Simulation summary

missing oxygen atom in amorphous In-Ga-Zn oxide with In, Ga and Zn in the atomic ratio 1:2:1, structure 5, 171 atoms per cell, EF = EC, μ = ½E(O2) by HSE06 (remark: a learned potential made the glass; not checked against measurements; corrected for the glass's own relaxation) -> formation energy at the most stable site (charge +2) 2.87 eV, formation energy at the most stable site (charge 0) 2.30 eV
low-density a-InGaZnO4 (5.24 g/cm³) with interstitial H, structure 5, 168 atoms per cell, EF = EC, μ = ½E(H2) by r²SCAN (remark: a learned potential made the glass; not checked against measurements) -> formation energy at the most stable site (charge +1) -1.07 eV, formation energy at the most stable site (charge -1, counting only the hydride at -1) 0.67 eV, formation energy at the most stable site (charge -1, as a hydroxyl beside two trapped electrons) 0.22 eV
interstitial H in amorphous In-Zn oxide (In:Zn = 1:3), 153-atom sample no. 1, Fermi level at the conduction band minimum, against ½H2 by HSE06 (relaxed in HSE06) (remark: a learned potential made the glass; not checked against measurements) -> formation energy at the most stable site (charge +1) -1.18 eV, formation energy at the most stable site (charge -1, counting only the hydride at -1) 1.05 eV
an O vacancy in amorphous Ga-Zn oxide (Ga:Zn = 1:1), 162-atom sample no. 5, Fermi level at the conduction band minimum, against ½O2 by HSE06 (remark: a learned potential made the glass; not checked against measurements; corrected for the glass's own relaxation) -> formation energy at the most stable site (charge +2) 3.35 eV, formation energy at the most stable site (charge 0) 2.94 eV
hydrogen interstitial (H_i) in a-In-Ga-Zn-O with In:Ga:Zn = 10:1:1, averaged over samples, Fermi level at EC, chemical potential from ½H2 by HSE06 (remark: a learned potential made the glass; not checked against measurements) -> formation energy at the most stable site (charge +1) -1.72 eV, formation energy at the most stable site (charge -1, counting only the hydride at -1) 0.77 eV
H at an interstitial site in amorphous In-Zn oxide (In:Zn = 5:1 at. ratio), structure 2, 174 atoms per cell, EF = EC, μ = ½E(H2) by r²SCAN (remark: a learned potential made the glass; not checked against measurements; the trap may ionise in a larger cell) -> formation energy at the most stable site (charge -1, as a hydroxyl beside two trapped electrons) 0.67 eV
an O vacancy in amorphous In-Ga oxide (In:Ga = 3:1), 180-atom sample no. 3, Fermi level at the conduction band minimum, against ½O2 by HISS (remark: a learned potential made the glass; not checked against measurements) -> formation energy at the most stable site (charge +2) 2.68 eV, formation energy at the most stable site (charge 0) 2.61 eV
hydrogen interstitial in a-In2O3, structure 4, 180 atoms per cell, EF = EC, μ = ½E(H2) by HISS (remark: a learned potential made the glass; not checked against measurements) -> formation energy at the most stable site (charge +1) -1.47 eV, formation energy at the most stable site (charge -1, counting only the hydride at -1) 0.05 eV
interstitial H in amorphous Ga-Zn oxide (Ga:Zn = 2:1), 168-atom sample no. 6, Fermi level at the conduction band minimum, against ½H2 by HSE06 (remark: a learned potential made the glass; not checked against measurements; includes a lasting rearrangement of the glass) -> formation energy at the most stable site (charge -1, as a hydroxyl beside two trapped electrons) 0.06 eV
H at an interstitial site in amorphous Ga-Zn oxide (Ga:Zn = 5:1 at. ratio), structure 7, 174 atoms per cell, EF = EC, μ = ½E(H2) by r²SCAN (remark: a learned potential made the glass; not checked against measurements; includes a lasting rearrangement of the glass) -> formation energy at the most stable site (charge -1, as a hydroxyl beside two trapped electrons) 0.23 eV
missing oxygen atom in amorphous In-Ga-Zn oxide with In, Ga and Zn in the atomic ratio 2:3:1, structure 4, 174 atoms per cell, EF = EC, μ = ½E(O2) by HSE06 (relaxed in HSE06) (remark: a learned potential made the glass; not checked against measurements) -> formation energy at the most stable site (charge 0) 2.57 eV
hydrogen interstitial (H_i) in a-In-Ga-Zn-O with In:Ga:Zn = 2:2:1, averaged over samples, Fermi level at EC, chemical potential from ½H2 by HISS (remark: a learned potential made the glass; not checked against measurements) -> formation energy at the most stable site (charge +1) -0.80 eV, formation energy at the most stable site (charge -1, counting only the hydride at -1) 0.17 eV